DFT results

trigonal Cr1 I1 O6 Pb1 in No. 149
functional: r2SCAN
magnitude of the O quadrupole coupling constant: 8.18 MHz
max. NQR freq. (O): 2.35 MHz